First-principles data

At the SevenNet-l3i5 (machine-learned potential) level, Cd substituting for Al in Ga4AlAsSb4 [R3m] (1 in 4) shows a ΔE_sub of 0.25 eV.
According to r²SCAN, Hf replacing Ta (HfTa) in Mg3Pd4Ta [P4/mmm] (1/4 substitution) has a ΔE_sub of -0.74 eV.
At the HSE level, Ga replacing Ti (GaTi) in Si2Ti [P3_212] (1/9 substitution) shows a ΔE_sub of 3.55 eV.
At the SevenNet-l3i5 (machine-learned potential) level, Mn replacing Ru (MnRu) (next to 4 Al, 6 Ru and 4 Ta) in Al4Ru5Ta [P4/mmm] (1/20 substitution) shows a ΔE_sub of 1.03 eV.
According to GGA-PBEsol, Ge replacing O (Ge_O) (site 4 of 5) in monoclinic InO4V [C2/m] (1/16 substitution) has a ΔE_sub of 4.40 eV.
According to HSE, Sr replacing Ca (SrCa) in CaCuIn2 [Cmcm] (1/8 substitution) has a ΔE_sub of 0.14 eV.
At the HSE level, Ta replacing Ca (TaCa) in AlCa2Zn7 [P-4m2] (1/8 substitution) shows a ΔE_sub of 2.53 eV.
At the r2SCAN+D3(BJ)-ATM level, Li replacing Na (LiNa) (next to 4 F and 2 H) in F3HNa4 [Pm-3m] (1/16 substitution) shows a ΔE_sub of -0.08 eV.
At the PET-OMat-S (machine-learned potential) level, Lu replacing In (LuIn) in ZB InP (1/16 substitution) shows a ΔE_sub of -1.46 eV.
At the PET-OMat-S (machine-learned potential) level, Sc replacing Zr (ScZr) in Cs2Cu2Te4Zr [C222] (1/4 substitution) shows a ΔE_sub of -0.11 eV.
At the PET-OMAD-S (machine-learned potential) level, a substitutional vanadium atom in Pd [Fm-3m] (1/27 substitution) shows a ΔE_sub of -1.78 eV.
According to BEEF-vdW, Sb replacing Si (SbSi) in Fe2Si [P-3m1] (1/12 substitution) (remark: doubtful: it includes the strain energy of another functional's geometry) has a ΔE_sub of 2.50 eV.